Si on Al's site next to interstitial N in wurtzite AlN (P63mc) (charge -1, spin 1/2, about C1 symmetry, nucleus: Al with 4 N at 1.89 to 1.91 Å, 2.69 Å from the atom with the most spin) was studied in hybrid DFT (HSE06) (remark: this charge is never the stable one; the isotropic part lacks core polarization), where its principal ²⁷Al hyperfine value (smallest in size) equals 10.1 MHz, its principal ²⁷Al hyperfine value (middle in size) equals -10.4 MHz and its principal ²⁷Al hyperfine value (largest in size) equals -10.5 MHz.

Within hybrid DFT (HSE06), C on O's site next to Y on Al's site in alpha-Al2O3 (R-3c) (charge 0, spin 1, about C1 symmetry, nucleus: Al with 5 O at 1.85 to 2.03 Å and 1 C at 1.93 Å, 1.93 Å from the atom with the most spin) (remark: the isotropic part lacks core polarization) is found to have a principal ²⁷Al hyperfine value (smallest in size) of -22.3 MHz, a principal ²⁷Al hyperfine value (middle in size) of -26.3 MHz and a principal ²⁷Al hyperfine value (largest in size) of -27.3 MHz.